## orthorhombic MnFeNi2 (space group Pmmm, orthorhombic), +3.6% shear, axes [010] and [001]
MEAM (force field) results
remark: not the ground state
E(ε) − E(0): 3.671 meV/atom
σ_shear: 2.816 GPa

## orthorhombic MnSnBi (space group Fmmm, orthorhombic), under biaxial strain of -2.25% in the (010) plane, other dimensions fixed
PBE results
remark: doubtful
E(ε) − E(0): 10.67 meV/atom

## rhombohedral AgFeO2 (space group R-3m, rhombohedral), +4.5% strain along the [1-100] axis, no transverse cell relaxation
PBEsol results
remark: doubtful
E(ε) − E(0): 13.09 meV/atom

## monoclinic ordered Sn0.5Ge0.5Sb2Te4 (space group C2/m, monoclinic), under biaxial strain of -2.4% in the (100) plane, other dimensions fixed
MACE-MPA-0 (machine-learned potential) results
E(ε) − E(0): 10.02 meV/atom
mean in-plane stress σ∥ (positive = tensile): -2.257 GPa

## orthorhombic TaV3O8 (space group Amm2, orthorhombic), -1% uniaxial deformation along [010]
MACE-MPA-0 (machine-learned potential) results
E(ε) − E(0): 0.489 meV/atom
uniaxial tensile stress (negative in compression): -1.183 GPa

## orthorhombic ordered Mg0.5Zn0.5O (space group Pmma, orthorhombic), (100) in-plane biaxial strain of -1%
MACE-MPA-0+D3(BJ) (machine-learned potential) results
E(ε) − E(0): 1.948 meV/atom
mean in-plane stress σ∥ (positive = tensile): -2.863 GPa

## orthorhombic RuCuAl2 (space group Cmmm, orthorhombic), under biaxial strain of -1.5% in the (100) plane, other dimensions fixed
PET-MAD-S 1.6 (machine-learned potential) results
E(ε) − E(0): 6.992 meV/atom
mean in-plane stress σ∥ (positive = tensile): -5.950 GPa

## SrIr2 (space group Fd-3m), -3.6% uniaxial strain along [111], other dimensions held
PET-OMat-S (machine-learned potential) results
E(ε) − E(0): 17.40 meV/atom
uniaxial tensile stress (negative in compression): -8.334 GPa